Calculated properties

Compound, Symmetry, System, Theory, Result, observed
ZnCN2 (zinc cyanamide), No. 131, -, r2SCAN+rVV10, density 3.44 g/cm³; cohesive energy 4.86 eV/atom, -
MgSc7S8, Fm-3m, -, DFT (r2SCAN), density 3.50 g/cm³; energy above competing phases 44 meV/atom; cohesive energy 5.37 eV/atom; states at Fermi level 0.53 per eV per atom, -
MgSc2O4, I-42d, no spin, r2SCAN+U, density 3.77 g/cm³, -
Cu4MgNb2Te8, I-4m2, -, DFT (r2SCAN), density 5.41 g/cm³; energy above competing phases 62 meV/atom; cohesive energy 3.63 eV/atom, -
Mg5ZrTa2N8, No. 12, -, DFT (r2SCAN), density 6.69 g/cm³; energy above competing phases 36 meV/atom; cohesive energy 5.64 eV/atom, -
Ba2Ta5Nb10O32, No. 146, -, DFT (r2SCAN), density 6.95 g/cm³; energy above competing phases -1 meV/atom; states at Fermi level 0.17 per eV per atom, -
Cs6ZnTl6Sn6, No. 148, -, DFT (PBEsol), density 6.17 g/cm³; energy above competing phases 13 meV/atom, -
WOF2, No. 140, -, r2SCAN+U, density 6.64 g/cm³; energy above competing phases 44 meV/atom; states at Fermi level 0.06 per eV per atom, -
Zr3CuSi3As3, No. 129, -, DFT (r2SCAN), density 6.19 g/cm³; energy above competing phases 40 meV/atom; cohesive energy 5.13 eV/atom; states at Fermi level 0.19 per eV per atom, -
Fe3Co9Si4, No. 221, -, DFT (r2SCAN), density 7.77 g/cm³; energy above competing phases -5 meV/atom; cohesive energy 5.08 eV/atom; states at Fermi level 0.18 per eV per atom, -
LaYTi2O4N2, No. 7, -, DFT (r2SCAN), density 5.78 g/cm³; cohesive energy 6.82 eV/atom, -
WMo2O6, P42/mnm, -, r2SCAN+U, density 7.33 g/cm³; energy above competing phases -13 meV/atom, -
BaW6Br11Cl3, No. 146, -, DFT (r2SCAN), density 5.49 g/cm³; energy above competing phases 3 meV/atom; cohesive energy 4.21 eV/atom, -
LiMgPt, No. 216, -, DFT (r2SCAN), density 6.73 g/cm³; energy above competing phases 246 meV/atom; cohesive energy 3.42 eV/atom; states at Fermi level 0.49 per eV per atom, -
Y4Si3H4Br4F10, No. 12, -, DFT (r2SCAN), density 3.59 g/cm³; cohesive energy 4.81 eV/atom, -
CuPdAl2O4, No. 166, -, DFT (r2SCAN), density 5.90 g/cm³; energy above competing phases 5 meV/atom; cohesive energy 5.57 eV/atom; states at Fermi level 0.06 per eV per atom, -
Y4SiSe3, No. 221, -, DFT (r2SCAN), density 5.33 g/cm³; energy above competing phases 19 meV/atom; cohesive energy 5.41 eV/atom; states at Fermi level 0.32 per eV per atom, -
BiNOF6, No. 2, -, r2SCAN+rVV10, density 4.64 g/cm³; energy above competing phases -37 meV/atom; cohesive energy 3.31 eV/atom, -
YCuO2, No. 166, -, r2SCAN+U, density 4.99 g/cm³; energy above competing phases 15 meV/atom, -
GeSeS, No. 24, -, DFT (r2SCAN), density 3.87 g/cm³; energy above competing phases 10 meV/atom; cohesive energy 3.47 eV/atom, GeSeS (α): density 4 g/cm³
LaNiSi, I41md, -, DFT (r2SCAN), density 6.11 g/cm³; energy above competing phases 26 meV/atom; cohesive energy 5.15 eV/atom; states at Fermi level 0.80 per eV per atom, -
Mg2HfIr2Au, No. 123, -, DFT (PBEsol), density 13.66 g/cm³; energy above competing phases 47 meV/atom; states at Fermi level 0.27 per eV per atom, -
Fe3Al2Si3, P-4n2, -, DFT (r2SCAN), density 5.21 g/cm³; energy above competing phases 127 meV/atom; cohesive energy 4.56 eV/atom, -
Mn2FeCo2, I4/mmm, -, DFT (r2SCAN), density 7.82 g/cm³; energy above competing phases 19 meV/atom; cohesive energy 4.31 eV/atom; states at Fermi level 0.18 per eV per atom, -